DFT results

adsorbate-free W(110), surface W atom (bonded to H and 10 W, and to C of the adsorbate; level with the adsorbate-free surface's top heavy atom) beside the adsorbed product of the step Cu(acac)2 → Cu(acac)* + acac*, coverage 0.88 per nm² by PBEsol ΔSCF on r2SCAN+rVV10 geometries (remark: its lab check passed, but had no case like this; the product may have lower forms) → W 4f7/2 binding energy (referenced to the Fermi level, calibrated to one measured line) 31.18 eV, W 4f7/2 core-level shift with respect to the substrate line -0.21 eV